Computed values

Formula, Theory, Remark, Result
"cubic Na₃OCl(100) deposited on cubic AlSb(100), fit 2", r²SCAN+rVV10 with HSE06 band edges, -, valence band offset ΔE_v (positive if lower in AlSb) -1.28 eV; conduction band offset ΔE_c (positive if lower in AlSb) 0.823 eV
cubic ThO₂(110) deposited on cubic GaP(110), r²SCAN+rVV10 with HSE06 band edges, -, valence band offset ΔE_v (positive if lower in GaP) -3.19 eV; conduction band offset ΔE_c (positive if lower in GaP) 0.626 eV
tetragonal Bi₂OS₂(001) deposited on cubic BaO(100), r²SCAN+rVV10 with HSE06 band edges, -, valence band offset ΔE_v (positive if lower in BaO) 0.235 eV; conduction band offset ΔE_c (positive if lower in BaO) -2.05 eV
cubic GaN(110) deposited on cubic GeTe(100), r²SCAN+rVV10 with HSE06 band edges, -, valence band offset ΔE_v (positive if lower in GeTe) -2.37 eV; conduction band offset ΔE_c (positive if lower in GeTe) 0.351 eV
cubic K₃OI(100) deposited on orthorhombic BiGaO₃(001), r²SCAN+rVV10 with HSE06 band edges, -, valence band offset ΔE_v (positive if lower in BiGaO₃) 0.418 eV; conduction band offset ΔE_c (positive if lower in BiGaO₃) -0.168 eV
cubic PbS(100) deposited on cubic AlAs(110), r²SCAN+rVV10 with HSE06 band edges, -, valence band offset ΔE_v (positive if lower in AlAs) -0.0789 eV; conduction band offset ΔE_c (positive if lower in AlAs) -1.62 eV
cubic GaAs(110) deposited on rhombohedral Sr₂NBr(101̄4), r²SCAN+rVV10 with HSE06 band edges, -, valence band offset ΔE_v (positive if lower in Sr₂NBr) 0.564 eV; conduction band offset ΔE_c (positive if lower in Sr₂NBr) -1.01 eV
Pnnm RuSb2(101) on Fm-3m RbCl(100), r²SCAN+rVV10 with HSE06 band edges, -, valence band offset ΔE_v (positive if lower in RbCl) 3.46 eV; conduction band offset ΔE_c (positive if lower in RbCl) -2.31 eV
"Pm-3m KHgF3(100) on Fd-3m Si(111), fit 4", r²SCAN+rVV10 with HSE06 band edges, -, valence band offset ΔE_v (positive if lower in Si) -1.68 eV; conduction band offset ΔE_c (positive if lower in Si) -0.630 eV
I-43d Sc4C3(100) on Fm-3m LiCl(100), r²SCAN+rVV10 with HSE06 band edges, -, valence band offset ΔE_v (positive if lower in LiCl) 4.92 eV; conduction band offset ΔE_c (positive if lower in LiCl) -2.01 eV
cubic BaSe(100) deposited on monoclinic NdNbO₄(110), r²SCAN+rVV10 with HSE06 band edges, 4f levels left out, valence band offset ΔE_v (positive if lower in NdNbO₄) 1.90 eV; conduction band offset ΔE_c (positive if lower in NdNbO₄) -0.621 eV
"cubic KCl(100) deposited on cubic SnTe(100), fit 2", r²SCAN+rVV10 with HSE06 band edges, -, valence band offset ΔE_v (positive if lower in SnTe) -3.59 eV; conduction band offset ΔE_c (positive if lower in SnTe) 2.75 eV
"rhombohedral Sr₂NBr(101̄4) deposited on hexagonal WSe₂(0001), fit 2", r²SCAN+rVV10 with HSE06 band edges, -, valence band offset ΔE_v (positive if lower in WSe₂) 0.496 eV; conduction band offset ΔE_c (positive if lower in WSe₂) 1.96 eV
"I4/mmm BaO2(001) on Pmc21 AlInN2(010) [wurtzite (10-10)], fit 3", r²SCAN+rVV10 with HSE06 band edges, -, valence band offset ΔE_v (positive if lower in AlInN₂) -0.618 eV; conduction band offset ΔE_c (positive if lower in AlInN₂) 0.724 eV
"rhombohedral Ba₂PCl(0001) deposited on trigonal BaMg₂Sb₂(0001), fit 2", r²SCAN+rVV10 with HSE06 band edges, -, valence band offset ΔE_v (positive if lower in BaMg₂Sb₂) -0.174 eV; conduction band offset ΔE_c (positive if lower in BaMg₂Sb₂) 0.475 eV
rhombohedral Sb₂TeSe₂(0001) deposited on orthorhombic BaCl₂(001), r²SCAN+rVV10 with HSE06 band edges, -, valence band offset ΔE_v (positive if lower in BaCl₂) 2.25 eV; conduction band offset ΔE_c (positive if lower in BaCl₂) -3.50 eV
trigonal CaMg₂Sb₂(0001) deposited on cubic AgI(111)B, r²SCAN+rVV10 with HSE06 band edges, -, valence band offset ΔE_v (positive if lower in AgI) 1.97 eV; conduction band offset ΔE_c (positive if lower in AgI) 0.871 eV
P63/mmc MoS2(0001) on Pnma BaBr2(001), r²SCAN+rVV10 with HSE06 band edges, -, valence band offset ΔE_v (positive if lower in BaBr₂) 0.673 eV; conduction band offset ΔE_c (positive if lower in BaBr₂) -3.07 eV
P-3m1 MgCl2(0001) on Pm-3m CsHgF3(100), r²SCAN+rVV10 with HSE06 band edges, -, valence band offset ΔE_v (positive if lower in CsHgF₃) -2.58 eV; conduction band offset ΔE_c (positive if lower in CsHgF₃) 2.09 eV
cubic CuBr(100) deposited on orthorhombic Sr₃Sn₂O₇(100), r²SCAN+rVV10 with HSE06 band edges, -, valence band offset ΔE_v (positive if lower in Sr₃Sn₂O₇) 2.05 eV; conduction band offset ΔE_c (positive if lower in Sr₃Sn₂O₇) 0.107 eV
"cubic Li₂AgSb(110) deposited on tetragonal SnO₂(110), fit 3", r²SCAN+rVV10 with HSE06 band edges, -, valence band offset ΔE_v (positive if lower in SnO₂) 3.88 eV; conduction band offset ΔE_c (positive if lower in SnO₂) 1.69 eV
orthorhombic MoO₃(100) deposited on orthorhombic SrNb₆O₁₆(010), r²SCAN+rVV10 with HSE06 band edges, -, valence band offset ΔE_v (positive if lower in SrNb₆O₁₆) -1.83 eV; conduction band offset ΔE_c (positive if lower in SrNb₆O₁₆) -1.77 eV
trigonal SiO₂(011̄1) deposited on trigonal GaPO₄(101̄2), r²SCAN+rVV10 with HSE06 band edges, -, valence band offset ΔE_v (positive if lower in GaPO₄) 0.0162 eV; conduction band offset ΔE_c (positive if lower in GaPO₄) 1.17 eV
"cubic Li₂AgSb(110) deposited on cubic Si(100), fit 2", r²SCAN+rVV10 with HSE06 band edges, -, valence band offset ΔE_v (positive if lower in Si) 0.980 eV; conduction band offset ΔE_c (positive if lower in Si) 0.530 eV
tetragonal BiOBr(001) deposited on tetragonal CuInSe₂(110), r²SCAN+rVV10 with HSE06 band edges, -, valence band offset ΔE_v (positive if lower in CuInSe₂) -2.41 eV; conduction band offset ΔE_c (positive if lower in CuInSe₂) -0.356 eV
"Pnnm RuSb2(010) on P63/mmc MoTe2(0001), fit 2", r²SCAN+rVV10 with HSE06 band edges, -, valence band offset ΔE_v (positive if lower in MoTe₂) -0.0142 eV; conduction band offset ΔE_c (positive if lower in MoTe₂) -0.701 eV
Pbam Bi2Al4O9(010) on P42/mnm SnO2(100), r²SCAN+rVV10 with HSE06 band edges, -, valence band offset ΔE_v (positive if lower in SnO₂) 1.35 eV; conduction band offset ΔE_c (positive if lower in SnO₂) 2.36 eV
Pnma NdGaO3(001) on Fd-3m Ge(110), r²SCAN+rVV10 with HSE06 band edges, 4f levels left out, valence band offset ΔE_v (positive if lower in Ge) -4.65 eV; conduction band offset ΔE_c (positive if lower in Ge) 0.349 eV
tetragonal AgAlTe₂(110) deposited on trigonal Pr₂O₃(011̄1), r²SCAN+rVV10 with HSE06 band edges, 4f levels left out, valence band offset ΔE_v (positive if lower in Pr₂O₃) 2.25 eV; conduction band offset ΔE_c (positive if lower in Pr₂O₃) -0.983 eV
cubic BaSe(100) deposited on TiO₂(112) (I4₁/amd), r²SCAN+rVV10 with HSE06 band edges, -, valence band offset ΔE_v (positive if lower in TiO₂) 2.58 eV; conduction band offset ΔE_c (positive if lower in TiO₂) 1.65 eV
"SiC(110) (F4̄3m) deposited on cubic SrO(100), fit 2", r²SCAN+rVV10 with HSE06 band edges, -, valence band offset ΔE_v (positive if lower in SrO) 1.28 eV; conduction band offset ΔE_c (positive if lower in SrO) -1.28 eV
"Fm-3m AgBr(100) on R-3 CaSnO3(0001), fit 2", r²SCAN+rVV10 with HSE06 band edges, -, valence band offset ΔE_v (positive if lower in CaSnO₃) 1.52 eV; conduction band offset ΔE_c (positive if lower in CaSnO₃) -1.34 eV